First-principles data

With r²SCAN, we obtain for tetragonal GdRu2Si2 (gadolinium ruthenium silicide) (space group I4/mmm) an average interband contribution to Im(ε) in the 800–2500 nm range of 19. With r²SCAN, we obtain for YAu2Ge (space group Cmcm) an average interband contribution to Im(ε) in the 800–2500 nm range of 21. With r²SCAN, we obtain for Sr2AuSi2 (space group C2/m) an average interband contribution to Im(ε) in the 800–2500 nm range of 14. With r²SCAN, we obtain for Rh4AsP (space group R-3m) an average interband contribution to Im(ε) in the 800–2500 nm range of 15.